* gas-phase reaction Co(MeCp)(C2H4)2 → Co(C2H4)2 + MeCp: ωB97M-V//PBE0-D3(BJ) (remark: not checked against measurements; unsure, as CCSD(T) disagrees; spin-contaminated) reaction enthalpy for bond cleavage at 298 K 267.6 kJ/mol, reaction Gibbs free energy at 298 K and 1 bar 201 kJ/mol, reaction Gibbs free energy at 500 K and 1 bar 156 kJ/mol, reaction Gibbs free energy at 700 K and 1 bar 112 kJ/mol
* gas-phase reaction Hf(NMe2)3(hfac) → Hf(NMe2)3 + hfac, hfac: hexafluoroacetylacetonato: r²SCAN-D4//PBE0-D3(BJ) (remark: not checked against measurements) reaction enthalpy for bond cleavage at 298 K 539.6 kJ/mol
* gas-phase reaction GeF4(C2H4) → GeF4 + C2H4: r²SCAN-D4//PBE0-D3(BJ) (remark: not checked against measurements; a ligand is only loosely held) reaction enthalpy for bond cleavage at 298 K 11.1 kJ/mol
* the gas-phase reaction Ca(OAc)2 → Ca(OAc) + OAc: r²SCAN-D4//PBE0-D3(BJ) (remark: not checked against measurements) reaction enthalpy for bond cleavage at 298 K 518.6 kJ/mol
* gas-phase reaction ZrCl(NMe2)3 → Zr(NMe2)3 + Cl: ωB97M(2)//PBE0-D3(BJ) (remark: not checked against measurements) reaction enthalpy for bond cleavage at 298 K 528.4 kJ/mol
* gas-phase reaction Ag(allyl) → Ag + allyl: ωB97M(2)//PBE0-D3(BJ) (remark: not checked against measurements) reaction enthalpy for bond cleavage at 298 K 125.3 kJ/mol
* gas-phase reaction Pd(iPr-amd)2 → Pd(iPr-amd) + iPr-amd, iPr-amd: N,N'-diisopropylacetamidinato: r²SCAN-D4//PBE0-D3(BJ) (remark: not checked against measurements) reaction enthalpy for bond cleavage at 298 K 317.3 kJ/mol
* the gas-phase reaction Zr(NMe2)3(NEtMe) → Zr(NMe2)2(NEtMe) + NMe2: ωB97M(2)//PBE0-D3(BJ) (remark: not checked against measurements) reaction enthalpy for bond cleavage at 298 K 375.6 kJ/mol
* gas-phase reaction AlMe2Cl → AlMeCl + Me: ωB97M(2)//PBE0-D3(BJ) (remark: not checked against measurements) reaction enthalpy for bond cleavage at 298 K 351.9 kJ/mol
* gas-phase reaction TiCl3(acac) → TiCl3 + acac, acac: acetylacetonato: r²SCAN-D4//PBE0-D3(BJ) (remark: not checked against measurements) reaction enthalpy for bond cleavage at 298 K 392.8 kJ/mol
* gas-phase reaction Co(MeCp)(chd) → Co(MeCp) + chd, chd: 1,3-cyclohexadiene: ωB97M(2)//PBE0-D3(BJ) (remark: not checked against measurements; far from the other functionals) reaction enthalpy for bond cleavage at 298 K 438.6 kJ/mol
* gas-phase reaction Hf(NH2)(NMe2)3 → Hf(NH2)(NMe2)2 + NMe2: r²SCAN-D4//PBE0-D3(BJ) (remark: not checked against measurements) reaction enthalpy for bond cleavage at 298 K 359.5 kJ/mol
* gas-phase reaction Ni(allyl)(hfac) → Ni(allyl) + hfac, hfac: hexafluoroacetylacetonato: ωB97M(2)//PBE0-D3(BJ) (remark: not checked against measurements) reaction enthalpy for bond cleavage at 298 K 535.7 kJ/mol
* gas-phase reaction Hf(NMe2)3(hmds) → Hf(NMe2)3 + hmds, hmds: bis(trimethylsilyl)amido: ωB97M-V//PBE0-D3(BJ) (remark: not checked against measurements) reaction enthalpy for bond cleavage at 298 K 493.8 kJ/mol, reaction Gibbs free energy at 298 K and 1 bar 425 kJ/mol, reaction Gibbs free energy at 500 K and 1 bar 378 kJ/mol, reaction Gibbs free energy at 700 K and 1 bar 331 kJ/mol
* gas-phase reaction Cr(CO)5(NH3) → Cr(CO)5 + NH3: PBE0-D3(BJ) (remark: this method missed its lab check) reaction enthalpy for bond cleavage at 298 K 120.7 kJ/mol, molar reaction entropy Δ_rS_m at 298 K and 1 bar 146 J/(mol K)
* the gas-phase reaction SnH3(tBu) → SnH3 + tBu: PBE0-D3(BJ) reaction enthalpy for bond cleavage at 298 K 230.0 kJ/mol, molar reaction entropy Δ_rS_m at 298 K and 1 bar 185 J/(mol K)
* the gas-phase reaction GeMe3(GeH3) → GeMe3 + GeH3: PBE0-D3(BJ) reaction enthalpy for bond cleavage at 298 K 289.9 kJ/mol, molar reaction entropy Δ_rS_m at 298 K and 1 bar 164 J/(mol K)
* gas-phase reaction WCp(CO)2(NO) → WCp(CO)2 + NO: ωB97M-V//PBE0-D3(BJ) (remark: not checked against measurements; unsure, as CCSD(T) disagrees; a ground state's spin is unsure) reaction enthalpy for bond cleavage at 298 K 352.4 kJ/mol, reaction Gibbs free energy at 298 K and 1 bar 296 kJ/mol, reaction Gibbs free energy at 500 K and 1 bar 256 kJ/mol, reaction Gibbs free energy at 700 K and 1 bar 218 kJ/mol
* the gas-phase reaction MoCl5(NHtBu) → MoCl5 + NHtBu: ωB97M-V//PBE0-D3(BJ) (remark: not checked against measurements; unsure, as CCSD(T) disagrees) reaction enthalpy for bond cleavage at 298 K 114.2 kJ/mol, reaction Gibbs free energy at 298 K and 1 bar 56 kJ/mol, reaction Gibbs free energy at 500 K and 1 bar 15 kJ/mol, reaction Gibbs free energy at 700 K and 1 bar -27 kJ/mol
* gas-phase reaction SbMe2(SH) → SbMe2 + SH: CCSD(T)//PBE0-D3(BJ) (remark: not checked against measurements) reaction enthalpy for bond cleavage at 298 K 265.9 kJ/mol
* the gas-phase reaction GaFCl2 → GaCl2 + F: r²SCAN-D4//PBE0-D3(BJ) (remark: not checked against measurements) reaction enthalpy for bond cleavage at 298 K 497.5 kJ/mol
* gas-phase reaction GeCl2(PH3) → GeCl2 + PH3: PBE0-D3(BJ) (remark: not checked against measurements) reaction enthalpy for bond cleavage at 298 K 48.4 kJ/mol, molar reaction entropy Δ_rS_m at 298 K and 1 bar 132 J/(mol K)
* the gas-phase reaction SiHF3 → SiHF2 + F: CCSD(T)//PBE0-D3(BJ) reaction enthalpy for bond cleavage at 298 K 684.8 kJ/mol
* the gas-phase reaction Mo(CO)3 → Mo(CO)2 + CO: r²SCAN-D4//PBE0-D3(BJ) (remark: this method missed its lab check) reaction enthalpy for bond cleavage at 298 K 273.5 kJ/mol
* gas-phase reaction LaCp3 → LaCp2 + Cp: ωB97M-V//PBE0-D3(BJ) (remark: not checked against measurements) reaction enthalpy for bond cleavage at 298 K 432.7 kJ/mol, reaction Gibbs free energy at 298 K and 1 bar 373 kJ/mol, reaction Gibbs free energy at 500 K and 1 bar 331 kJ/mol, reaction Gibbs free energy at 700 K and 1 bar 290 kJ/mol
* gas-phase reaction In(allyl)Cl2 → InCl2 + allyl: CCSD(T)//PBE0-D3(BJ) (remark: not checked against measurements; the program warned about an electronic state) reaction enthalpy for bond cleavage at 298 K 199.5 kJ/mol
* gas-phase reaction WCl5(py) → WCl5 + pyridine, py: pyridine: r²SCAN-D4//PBE0-D3(BJ) (remark: this method missed its lab check; spin-orbit coupling is treated only roughly) reaction enthalpy for bond cleavage at 298 K 118.5 kJ/mol
* gas-phase reaction SnH2(NH3) → SnH2 + NH3: ωB97M(2)//PBE0-D3(BJ) (remark: not checked against measurements) reaction enthalpy for bond cleavage at 298 K 83.2 kJ/mol
* the gas-phase reaction Ga(nBu)Cl2 → GaCl2 + nBu: CCSD(T)//PBE0-D3(BJ) (remark: not checked against measurements) reaction enthalpy for bond cleavage at 298 K 312.0 kJ/mol
* gas-phase reaction VEtCl3 → VCl3 + Et: ωB97M-V//PBE0-D3(BJ) (remark: unsure, as CCSD(T) disagrees) reaction enthalpy for bond cleavage at 298 K 154.9 kJ/mol, reaction Gibbs free energy at 298 K and 1 bar 101 kJ/mol, reaction Gibbs free energy at 500 K and 1 bar 64 kJ/mol, reaction Gibbs free energy at 700 K and 1 bar 28 kJ/mol
* gas-phase reaction BrF3 → BrF2 + F: PBE0-D3(BJ) (remark: not checked against measurements) reaction enthalpy for bond cleavage at 298 K 226.2 kJ/mol, molar reaction entropy Δ_rS_m at 298 K and 1 bar 140 J/(mol K)
* gas-phase reaction Ag(hfac)(NH3) → Ag(hfac) + NH3, hfac: hexafluoroacetylacetonato: CCSD(T)//PBE0-D3(BJ) (remark: not checked against measurements) reaction enthalpy for bond cleavage at 298 K 107.1 kJ/mol